1. the reaction Al(C2H5)2(Cp)* → Al(C2H5)2* + (Cp)* on Al-terminated θ-CuAl2(001): rev-vdW-DF2 (remark: this method puts whole depositions too far uphill) reaction energy E_rxn, non-interacting separate adsorbates -0.31 eV
2. MoCl adsorbed on Mo(321) precovered with 7.2 Cl per nm², 1.11 nm² cell: rev-vdW-DF2 (remark: the layer rearranges into a higher form than its reference, and a lower one may exist; an adsorbed state may be short-lived) d_min(Mo_ads-Mo_surf) 2.44 angstrom, minimum adsorbate–surface Cl–Mo distance 2.49 angstrom, Mo–Cl bond length in the adsorbate 2.47 angstrom
3. t-ZrO2 (001) slab in vacuum (P42/nmc, 6 cation layers), 1 adsorbed HF per face per 26 Å² surface unit cell, indices based on a 3.6 × 3.6 × 5.2 Å unit cell: r2SCAN+rVV10 (remark: not checked against measurements; the film left that phase as it relaxed, and what it became depends on the search) bulk-referenced out-of-plane strain between cation planes 1 and 2 (labeled from the surface, two-face average) 1.5 %, bulk-referenced out-of-plane strain between cation planes 2 and 3 (labeled from the surface, two-face average) 1.4 %, bulk-referenced out-of-plane strain between cation planes 3 and 4 (labeled from the surface, two-face average) 1.4 %
4. the reaction Ta(NH2)Cl3* → TaCl3* + NH2* on N-terminated ε-TaN(10-11): r2SCAN+rVV10//rev-vdW-DF2 (remark: the same calculation in rev-vdW-DF2 missed its lab check) barrier height from the adsorbed reactant to the transition state 0.54 eV
5. silicon, Si vacancy complexed with a Si vacancy, net magnetization 0 μB (q = 0), 1 μB (q = -1): r²SCAN (remark: may be a broken-symmetry spin state; the spin is unsure) generalised configuration coordinate offset ΔQ between the 0 and -1 charge states 3.05 amu^½ Å, maximum atomic displacement between charge states 0 and -1 0.21 angstrom
6. isolated C adatom on the bare GaN(10-10) surface: transition-state theory on PBEsol with r2SCAN+rVV10's prefactor (remark: the same calculation in r2SCAN+rVV10 missed its lab check on barriers; the adatom is metastable, as it's lower once it enters or rearranges the surface; the prefactor is assumed, and may be tenfold off) k_hop per path along the easiest direction (T = 25 °C) 1e-27 s⁻¹, k_hop per path along the easiest direction (T = 100 °C) 9.9e-20 s⁻¹, k_hop per path along the easiest direction (T = 250 °C) 1.3e-10 s⁻¹, k_hop per path along the easiest direction (T = 400 °C) 1.5e-05 s⁻¹
7. Si at the (10-13)[1-210] symmetric tilt grain boundary in hcp Ru, one solute atom per 0.67 nm²: r²SCAN (remark: only its sign was checked against measurements; the host has moments that may be an artifact) Rice-Wang change in cleavage work per impurity atom (negative when embrittling), impurity at its minimum-energy site on either cleaved surface -0.89 eV, ΔW_sep per unit area with the solute on its preferred fracture surface, at the most stable site -0.21 J/m^2
8. elementary step CHCHCHCCHCO* + * → CCHCHCCHCO* + H* on Ir(111): harmonic transition-state theory on rev-vdW-DF2 (remark: this method missed its lab check on barriers) log10(kf/s⁻¹) at 200 °C 9.4, log10(kf/s⁻¹) at 300 °C 10.2, log10(kf/s⁻¹) at 400 °C 10.8, log10(k_rev/s⁻¹) at 300 °C, per site at unit coverages 8.7
9. gas-phase reaction C2H6 → 2 CH3: ωB97M-V//PBE0-D3(BJ) molar enthalpy of reaction at 298 K 379.8 kJ/mol
10. Ga2PtLi [#225]: RPBE + Boltzmann transport (remark: the same calculation in r2SCAN missed its lab check) ρph(295 K) 11.0 uOhm cm, ρph(373 K) 14.1 uOhm cm, ρph(673 K) 26.0 uOhm cm
11. sapphire (alumina), N interstitial, charge +2, spin 1/2, about C1 symmetry, nucleus: O with 4 Al at 1.87 to 1.93 Å, 2.28 Å from the atom with the most spin: r2SCAN on HSE06 geometries (remark: a lower, rearranged state exists; the sign means little, as η is near 1) ¹⁷O quadrupolar coupling constant CQ -2.53 MHz
12. amorphous In-Ga mixed oxide with a molar In-to-Ga ratio of 3:1, metal with a share of the trapped electrons at an O vacancy holding one H (charge -1; with two electrons trapped on metals): HSE06 on r2SCAN geometries (remark: such values missed their lab check; a learned potential made the glass; most sites may ionize in a larger cell; most sites are probably less stable than at charge +1) average magnitude of C_Q(⁷¹Ga) over 6 such Ga sites 26.2 MHz, smallest magnitude of the ⁷¹Ga quadrupole coupling constant C_Q over 6 sites where the metal is Ga 15.8 MHz, largest absolute ⁷¹Ga NQCC (C_Q) across 6 sites where that atom is Ga 36.4 MHz, 1σ spread of the ⁷¹Ga NQCC (C_Q, absolute value) across 6 Ga-occupied sites 7.5 MHz